First-principles data

a free-standing (011) film of 8 cation layers cut from monoclinic (P21/c) ZrO2, at -3% biaxial strain, bare by HSE06 on r2SCAN+rVV10 geometries (remark: not checked against measurements) -> γ_surf (mean of both faces, relative to the equally strained crystal) 1.45 J m⁻², energy relative to the unstrained bulk monoclinic (P21/c) phase 473.3 meV per cation, E_rel of the parent bulk at equal strain (ref. unstrained bulk m-phase, P21/c) 70.1 meV per cation, magnitude of the vacuum-level offset between the two faces 0.00 eV
free-standing HfO₂ slab (parent phase: antipolar orthorhombic Pbca, orientation: (001), cation layers: 8), indexed on a 10.0 × 5.2 × 5.0 Å cell, bare by r2SCAN+rVV10 (remark: not checked against measurements) -> γ_surf (mean of both faces) 2.21 J m⁻², E − E(bulk monoclinic P21/c) 472.5 meV per cation, total energy of the corresponding bulk phase relative to the bulk m-phase (P21/c) 24.0 meV per cation, magnitude of the vacuum-level offset between the two faces 0.00 eV
free-standing Hf₀.₅Zr₀.₅O₂ slab (parent phase: polar orthorhombic Pca21, orientation: (010), cation layers: 8), polar axis c, Hf and Zr in alternate planes, bare by r2SCAN on r2SCAN+rVV10 geometries (remark: not checked against measurements) -> γ_surf (mean of both faces) 1.96 J m⁻², E − E(bulk monoclinic P21/c) 461.2 meV per cation, total energy of the corresponding bulk phase relative to the bulk m-phase (P21/c) 54.6 meV per cation, magnitude of the vacuum-level offset between the two faces 0.00 eV
freestanding anatase-phase (I41/amd) TiO₂ nanosheet with (100) faces and 3 cation layers, bare by r2SCAN on r2SCAN+rVV10 geometries (remark: not checked against measurements; it may have no barrier to the lower form; only metastable) -> γ_surf (mean of both faces) 0.87 J m⁻², magnitude of the vacuum-level offset between the two faces 0.00 eV